| Formula | Symmetry | Case | Method | Remark | Formation enthalpy [eV] |
|---|---|---|---|---|---|
| Ba6AgN | R-3 | neutral H_i center, pure-element reservoirs, 32-atom supercell | hybrid DFT (HSE06) | doubtful: it includes the strain energy of another functional's geometry | -0.67 |